Computed values

We ran r2SCAN on a learned potential's paths on O diffusing interstitially in GdKO₆RaW (No. 216) (ion charge: -2, path: the easiest) and found that its diffusion energy barrier is 1.26 eV. We ran r2SCAN on Ca diffusing interstitially in bixbyite indium sesquioxide (No. 206) (q = +2) and found that its energy barrier for three-dimensional migration is 1.43 eV. Experimentally, Cu (Fm-3m) has an activation energy of diffusion of 196 kJ/mol (for Ti, dilute). When diffusion of Cu-site Ti via Cu vacancies in copper (Cu) is calculated with r2SCAN, the energy barrier for three-dimensional migration is 0.72 eV, the energy of the highest saddle point for an impurity jump is 0.55 eV, the activation energy of the diffusion coefficient is 1.84 eV, the vacancy formation energy (VFE) is 1.18 eV and the impurity-vacancy binding energy (positive for attraction) is 0.06 eV. We ran RPA+ on r2SCAN's orbitals on Na diffusing interstitially in α-quartz silicon(IV) oxide (q = +1) (remark: this method missed its lab check) and found that its barrier height for migration in the [0 0 1] direction is 0.12 eV. We ran HSE06 on Hf migration by the interstitial mechanism in SiC (4H, charge 0) (remark: The lowest form's or the saddle's largest moves, in the smaller cell and then in HSE06, add up to over 0.8 Å, so HSE06's value is less sure; this method missed its lab check) and found that its migration barrier in the (0 0 1) plane is 1.96 eV. We ran HSE06 on diffusion of Sn-site Si via Sn vacancies in rutile tin(IV) oxide (q = -4) (remark: r2SCAN's value in the smaller cell, where this and the later corrections are taken, differs from the larger cell's by 0.28 eV; this method missed its lab check) and found that its barrier height for migration in the [0 0 1] direction is 2.17 eV. We ran HSE06 on B diffusing interstitially in zinc monoselenide (ZnSe) (q = +1) and found that its energy barrier for three-dimensional migration is 0.79 eV. When Fe diffusing interstitially in polar orthorhombic hafnium dioxide (q = 0, unpaired electrons: 2) is calculated with r2SCAN (remark: this method missed its lab check), the barrier height for migration in the [0 0 1] direction is 1.57 eV. When Ag diffusing interstitially in α-quartz germanium oxide (q = +1) is calculated with RPA+ on r2SCAN's orbitals (remark: this method missed its lab check), the barrier height for migration in the [0 0 1] direction is 0.16 eV. When Cl migration by the interstitial mechanism in MgO (rock-salt, charge -1) is calculated with RPA+ on HSE06's orbitals (remark: this method missed its lab check), the migration barrier in all three dimensions is 0.99 eV. We ran r2SCAN+rVV10 on a learned potential's paths on As migration by the interstitial mechanism in zinc-blende InAs (F-43m) (path: the easiest) and found that its diffusion energy barrier is 0.23 eV. When diffusion of Cd-site In via Cd vacancies in cadmium(II) telluride (CdTe) (q = -1) is calculated with HSE06, the energy barrier for three-dimensional migration is 1.39 eV and the energy of the highest saddle point for an impurity jump is 1.39 eV. We ran r2SCAN on a learned potential's paths on Sr vacancy (Vac_{Sr}) diffusion in N₅NbSr₅ (No. 57) (ion charge: 2, path: the easiest) and found that its diffusion energy barrier is 1.00 eV. We ran HSE06 on a learned potential's paths on Cd diffusing interstitially in As₄CdGa₂Sn (No. 121) (ion charge: 2, path: the easiest) and found that its diffusion energy barrier is 0.49 eV. We ran RPA+ on r2SCAN's orbitals on Be diffusing interstitially in aluminium nitride (AlN) (q = +2) (remark: The lowest form's or the saddle's largest moves, in the smaller cell and then in HSE06, add up to over 0.8 Å, so HSE06's value is less sure; this method missed its lab check) and found that its migration barrier in the (0 0 1) plane is 0.94 eV. When diffusion of B-site Mg via B vacancies in zinc-blende boron monoarsenide (No. 216) (q = -4) is calculated with r2SCAN (remark: The guest and the vacancy have formal charges of one sign, so they may repel, and be kept together only by the definition; The r2SCAN search in 216 sites also met a path whose top is at only about 3.3 eV; The program warned of excitonic_instability at the lowest form or on the highest hop, so an electronic state may not be the lowest; At the highest saddle the closed shell isn't the lowest electronic state; In r2SCAN a state with 2 unpaired electrons is lower at the lowest form or the saddle, and no path was calculated in it), the energy barrier for three-dimensional migration is 3.70 eV. When Ga vacancy (Vac_{Ga}) diffusion in gallium mononitride (GaN) (ion charge: 3, path: the easiest) is calculated with r2SCAN on a learned potential's paths, the diffusion energy barrier is 1.99 eV. When B migration by the vacancy mechanism in Si (Fd-3m) (diamond-cubic, on Si's site, paired with a vacancy of Si, charge 0, unpaired electrons: 1) is calculated with HSE06, the energy barrier for three-dimensional migration is 2.56 eV and the energy of the highest saddle point for an impurity jump is 2.56 eV. When Mg diffusing interstitially in gallium(III) antimonide (GaSb) (q = +2) is calculated with RPA+ on HSE06's orbitals, the migration barrier in all three dimensions is 0.63 eV. When Ca diffusing interstitially in diamond-cubic carbon (q = +2, unpaired electrons: 2) is calculated with HSE06 (remark: In r2SCAN a form with the displaced host atom further from the guest, or the host further rearranged, lies up to 0.6 eV below the lowest compact form; If the spin changes on the way, to 0 unpaired electrons, the barrier in r2SCAN could be as low as 2.29 eV, or lower if opposite spins part; If the spin changes on the way, to 0 unpaired electrons, the barrier in HSE06 could be as low as 2.50 eV, or lower if opposite spins part; r2SCAN's value in the smaller cell, where this and the later corrections are taken, differs from the larger cell's by 0.33 eV), the migration barrier in all three dimensions is 2.71 eV. When Cr migration by the interstitial mechanism in BN (F-43m) (zinc-blende, charge +2, unpaired electrons: 2) is calculated with HSE06, the energy barrier for three-dimensional migration is 2.33 eV. When Al migration by the vacancy mechanism in Sr3YAl8 (R3m) (path: the easiest) is calculated with r2SCAN on a learned potential's paths, the diffusion energy barrier is 1.19 eV. When diffusion of O-site S via O vacancies in hexagonal lanthanum(III) oxide (q = +2) is calculated with RPA+ on r2SCAN's orbitals (remark: this method missed its lab check), the migration barrier in the (0 0 1) plane is 1.76 eV. When La diffusing interstitially in ordered zinc-blende Si₀.₅Ge₀.₅ (No. 216) (q = +3) is calculated with r2SCAN (remark: In r2SCAN, at the highest saddle, a mostly empty level lies below the host's valence edge, so the defect may not quite hold this charge there; At the highest saddle the closed shell isn't the lowest electronic state), the energy barrier for three-dimensional migration is 1.17 eV.